{"formula": "film of WC(10-10) (P-6m2) on SrTiO3(110) (Pm-3m)", "xc": "r²SCAN+rVV10 with HSE06 band edges", "remark": "this method failed a lab check: a barrier's change between two metals on one substrate", "n-type Schottky barrier [eV]": 0.12, "p-type Schottky barrier [eV]": 3.22}
{"formula": "film of VN(100) (Fm-3m) on SnO2(110) (P42/mnm)", "xc": "r²SCAN+rVV10 with HSE06 band edges", "remark": "this method failed a lab check: a barrier's change between two metals on one substrate", "n-type Schottky barrier [eV]": -0.62, "p-type Schottky barrier [eV]": 3.47}
{"formula": "NaTaO3(001)–CoAl(110) interface", "xc": "r²SCAN+rVV10 with HSE06 band edges", "n-type Schottky barrier [eV]": -0.08}
{"formula": "film of TiN(100) (Fm-3m) on WSe2(0001) (P63/mmc)", "xc": "r²SCAN+rVV10 with HSE06 band edges", "remark": "this method failed a lab check: a barrier's change between two metals on one substrate", "n-type Schottky barrier [eV]": 0.33, "p-type Schottky barrier [eV]": 1.08}
{"formula": "a-La0.7Be0.3O1.35/4H-SiC interface", "xc": "r²SCAN with hybrid band edges", "remark": "a learned potential made the glass; this method failed a lab check: barrier for electrons", "electron tunneling barrier [eV]": 0.758}
{"formula": "InGaP2(001)–Ga interface", "xc": "r²SCAN with HSE06 band edges", "remark": "this method failed a lab check: a barrier's change between two contacts on one III–V crystal; this method failed a lab check: a barrier's change between two nitrides or other such compounds on Si or Ge", "n-type Schottky barrier [eV]": 0.94, "p-type Schottky barrier [eV]": 0.79}
{"formula": "quartz-structured SiO2(0001)–Ca(111) interface", "xc": "r²SCAN+rVV10 with HSE06 band edges", "n-type Schottky barrier [eV]": 1.09}
{"formula": "film of CuAu3(110) (Pm-3m) on AlInN2(100) (Pmc21) [wurtzite (11-20)]", "xc": "r²SCAN+rVV10 with HSE06 band edges", "remark": "this method failed a lab check: a barrier's change between two metals on one substrate", "n-type Schottky barrier [eV]": 1.14, "p-type Schottky barrier [eV]": 1.37}